r2SCAN gives blödite-type Na<sub>2</sub>Cd(SO<sub>4</sub>)<sub>2</sub>·4H<sub>2</sub>O a static permittivity of 6.5.